First-principles data

When Hf<sub>0.5</sub>Zr<sub>0.5</sub>O<sub>2</sub>:Sc (Pca2₁, 12.5% cation-site substitution, 3.12% of O sites vacant for charge balance) ((001) film at +2% biaxial strain, one quasi-random Hf14Zr14Sc4O62 cell, uniform polarization reversal with oxygen crossing the cation planes, through Pbcm) is calculated with DFT (LDA) (remark: the same calculation in r2SCAN+rVV10 missed its lab check; real films switch at far lower fields), the E<sub>c</sub>,int from the path's maximum slope, forward direction is 18.2 MV/cm and the intrinsic coercive field from the maximum slope of the switching path, backward is 17.7 MV/cm. When the band of the symmetric C-H stretch of CH3 bonded to Si (one mode per cell) at the reacting site after the step SiH3CH3(g) → SiH2CH3* + H* (at two bonded surface atoms (bare Ge and bare Ge)) on otherwise hydrogen-covered silicon (110) face (1.3 nm² cell) is calculated with DFT-PBEsol (remark: the product may have lower forms), the harmonic vibrational frequency is 2952 cm^-1. When the point defect Tc<sub>Al</sub> in α-Al<sub>2</sub>O<sub>3</sub> (net spin 2 μB at charge 0 and 1 μB at charge -1) is calculated with DD-r²SCAN (remark: such values missed their lab check), the reorganization energy in charge state 0, from the optimized geometry of charge state -1 is 1.14 eV, the Huang-Rhys parameter for charge state 0, from the relaxed geometry of charge state -1 is 13, the 1D effective phonon energy ħΩ, charge 0, 0/-1 CCD is 78 meV, the reorganization energy in charge state -1, from the optimized geometry of charge state 0 is 1.14 eV, the Huang-Rhys parameter for charge state -1, from the relaxed geometry of charge state 0 is 13 and the 1D effective phonon energy ħΩ, charge -1, 0/-1 CCD is 76 meV. When the etch step (*Ge)GeF3 + HF(g) → *GeH + GeF4(g) (HF breaking the last Ge-Ge back bond; once the site has reacted with 2 F2) on F-Ge(110) surface with each top Ge atom singly terminated (1.36 nm² cell) is calculated with transition-state theory on HSE06-D3(BJ)//r²SCAN+rVV10 with a ωB97M-V cluster correction (remark: r2SCAN+rVV10 missed its lab check on barriers), the log10 of the reaction rate per free site in s⁻¹ from the gas phase at 1 Torr and 25 °C is -31.4, the log10 of the reaction rate per free site in s⁻¹ from the gas phase at 1 Torr and 250 °C is -16.8, the log10 of the reaction rate per free site in s⁻¹ from the gas phase at 1 Torr and 600 °C is -8.8, the log10 of the rate constant in s⁻¹ for passage from the adsorbed state through the TS at 25 °C is -25.4 and the log10 of the rate constant in s⁻¹ for passage from the adsorbed state through the TS at 250 °C is -9.5. When a Zn atom (neighbours O at 1.96, 1.96, 2.03 and 2.14 Å; nearest metal Zn at 2.88 Å) in amorphous Ga-Zn oxide (Ga:Zn = 1:5) (defect-free, quenched sample 7) is calculated with LAK ΔSCF on r²SCAN geometries (remark: not checked against measurements; a learned potential made the glass), the Zn 2p core-level binding energy shift relative to the Zn average in the defect-free film is 0.16 eV. When the ligand transfer F* + SiHCl3 → Cl* + SiHFCl2, which hands Cl to a top La atom (originally bonded to 9 F) on (0001) surface of LaF<sub>3</sub> (1.33 nm² cell) is calculated with r²SCAN+rVV10 (remark: other bonds change too), the difference in zero-point energy between the transition state and the adsorbed state (TS minus adsorbed) is -0.02 eV, the ZPVE correction to the saddle-point energy relative to isolated reactants is 0.03 eV, the ZPE correction to the adsorption energy before reaction is 0.05 eV and the zero-point energy correction to the reaction energy, from separated reactants to separated products is 0.02 eV. When a nearest-neighbor F<sub>i</sub>–Nb<sub>Hf</sub> pair in monoclinic HfO<sub>2</sub> (charge -1, spin 1/2, about C1 symmetry, nucleus: Nb with 7 O at 2.02 to 2.35 Å and 1 F at 2.50 Å, part of the defect and with the most spin) is calculated with r²SCAN on HSE06 geometries (remark: transition-metal guests' couplings missed their lab check; the orbital term is left out, and may be large; in a test radical the isotropic part was over 25% off the all-electron value), the anisotropic hyperfine constant b of ⁹³Nb (A∥ = a + 2b) is -84.9 MHz. When the reaction Si3H8* + F* → SiH3SiH2SiH2* + HF* on Si-terminated PtSi(011) (axes b < a < c) precovered with 5.1 F per nm² (1.58 nm² cell) is calculated with harmonic transition-state theory on optB88-vdW//rev-vdW-DF2 (remark: the same calculation in rev-vdW-DF2 missed its lab check on clean surfaces' barriers; it may split as it lands; the surface itself rearranges), the log10(k<sub>f</sub>/s⁻¹) at 200 °C, per site at unit coverages is -9.4, the log10(k<sub>f</sub>/s⁻¹) at 300 °C, per site at unit coverages is -5.5 and the log10(k<sub>f</sub>/s⁻¹) at 400 °C, per site at unit coverages is -2.8.